Calculated properties

Formula	Space group	System	Theory	Remark	Work function φ [eV]
DyCoSn	Pnma	(001) surface, ending in Dy over Sn	r2SCAN meta-GGA	-	2.4
TbCoC2	Amm2	(011) slab, top layer Co, then C	r2SCAN meta-GGA	-	4.2
ScCr6Ge6	Amm2	(010) slab, top layer ScCr2Ge2, then 2 Ge	r2SCAN meta-GGA	-	4.1
Sr2TmReO6	Fm-3m	(331) slab, top layer 2 O (out of SrO3), then Tm, SrO (out of SrO3) and Re	r2SCAN meta-GGA	-	3.1
GdPd2Ge2	I4/mmm	(001) slab, top layer Gd, then Ge	r2SCAN meta-GGA	-	2.8
Pt2PdSn	P4/mmm	(001) slab, top layer 2 Pt, then PdSn	r2SCAN meta-GGA	-	5.5
Sr2Zn4Ga3Sn	P-4m2	(001) slab, top layer Zn, then GaSn	r2SCAN meta-GGA	-	3.8
GdMn4Al8	I4/mmm	(101) slab, top layer half a plane of Al, then Al and Mn2Al2	r2SCAN meta-GGA	-	4.3
CuAgGa4	P4/mmm	(100) slab, top layer half a plane of CuGa2, then AgGa2	r2SCAN meta-GGA	-	4.5
Sc5ZrZn4	P4/mmm	(001) surface, ending in Sc over Zn, Sc, Zn and Sc	r2SCAN meta-GGA	-	3.3
YbPb	P4/mmm	(001) slab, top layer half a plane of Yb, then Pb	r2SCAN meta-GGA	-	2.7
CaRu2Al10	Cmcm	(001) slab, top layer CaAl4, then Al	r2SCAN meta-GGA	-	4.1
NbWMo2B4	Amm2	(100) surface, ending in NbB over MoB	r2SCAN meta-GGA	-	3.8
Sr5Pd2In	I4/mcm	(001) slab, top layer 2 Sr, then SrPd2	r2SCAN meta-GGA	-	2.7
PrRh3C	Pm-3m	(100) slab, top layer Rh2C, then PrRh	r2SCAN meta-GGA	-	5.2
Ir3Si7	Im-3m	(110) slab, top layer half a plane of Si, then IrSi	r2SCAN meta-GGA	-	4.8
NdRhSi3	I4mm	(100) slab, top layer NdRhSi3, then NdRhSi3	r2SCAN meta-GGA	-	4.0
Ti6NbZn5	Cmmm	(021) surface, ending in Zn over Ti and Zn	r2SCAN meta-GGA	-	3.9
SrMgAu2Ga2	P-3m1	(0001) slab, top layer half a plane of Sr, then Ga	r2SCAN meta-GGA	-	2.2
LaRh3B2	P6/mmm	(10-10) slab, top layer half a plane of LaRh, then B	r2SCAN meta-GGA	-	3.0
InIrO4	P2_1/c	(001) slab, top layer O, then O and InIr	r2SCAN meta-GGA	-	5.9
Sc2Hf3N4	P-3m1	(10-10) slab, top layer ScHfN, then HfN2	r2SCAN meta-GGA	-	3.8
Zr4CN	I4_1md	(310) slab, top layer 2 Zr, then 2 Zr and CN	r2SCAN meta-GGA	-	3.6
SmPd2Ge2	I4/mmm	(001) slab, top layer half a plane of Sm, then Ge	r2SCAN meta-GGA	-	2.8
La8SnBi5	I-4	(001) slab, top layer Sn, then 2 La	r²SCAN+rVV10	-	3.4
TiAu	P4/mmm	(001) surface, ending in Ti over Au	r2SCAN meta-GGA	-	3.7
CaYRh2Ga	Imm2	(011) slab, top layer Ga, then Rh	r2SCAN meta-GGA	-	4.1
CaCu5-type LaCo5	P6/mmm	(10-11) slab, top layer Co, then LaCo2	r2SCAN meta-GGA	-	3.5
SrNiGe3	I4mm	(001) slab, top layer Ni, then 2 Ge	r2SCAN meta-GGA	-	4.6
CaCo2As2	I4/mmm	(101) slab, top layer As, then Co	r2SCAN meta-GGA	-	4.8
SrCuF6	R-3m	(11-20) slab, top layer 2 F, then SrCuF2	r2SCAN meta-GGA	The work function lies outside the usual range, so it may be wrong	9.0
Ca3Ir4Si4	I-43m	(211) slab, top layer Ca (out of CaIrSi), then Si	r2SCAN meta-GGA	-	3.0